First-principles data

crystal & space group & system & method & remark & result \\
\hline
GeSiN$_2$O & No. 9 & uniaxial strain ∥ [010]: +1% & MACE-MPA-0+D3(BJ) (machine-learned potential) & - & average volume per atom 13 Å³ per atom \\
CrFeO3 & R-3 & +1.2% uniaxial strain along [0001] & PBE & - & net spin moment 0.4 Bohr magnetons per atom \\
PtSrSb & No. 187 & +1.5% biaxial strain parallel to (0001) & PBE & without LO-TO splitting & maximum zone-center phonon frequency (no LO-TO splitting) 166 cm-1 \\
Cd4HgSe2Te3 & Imm2 & +1% biaxial strain in the (100) plane & PBE & - & average volume per atom 35 Å³ per atom \\